{"compound": "cubic CsK2Sb", "space_group": "Fm-3m", "system": "hydrogen interstitial (H_i)", "method": "r2SCAN+rVV10 with HSE06 band edges", "remark": "further charges may be stable", "FWHM at 300 K of the luminescence from hole capture by a centre of charge -1 [eV]": 0.42}
{"compound": "orthorhombic Ba4SeS3", "space_group": "Cmmm", "system": "interstitial barium (Ba_i)", "method": "r2SCAN+rVV10 with HSE06 band edges", "remark": "further charges may be stable", "number of unpaired electrons in the +2 charge state": 0.00, "number of unpaired electrons in the +1 charge state": 1, "number of unpaired electrons in the 0 charge state": 0.00}
{"compound": "MgO", "system": "magnesium divacancy (V_Mg–V_Mg)", "method": "HSE06", "magnetic moment (q = -2) [μ_B]": 2, "magnetic moment (q = -3) [μ_B]": 1}
{"compound": "monoclinic Mg2HgTe3(010) slab", "space_group": "Cc", "system": "MgHgTe2 termination above Mg2Te2, from the bulk band edges", "method": "r2SCAN+rVV10", "E_vac − E_CBM [eV]": 4.15}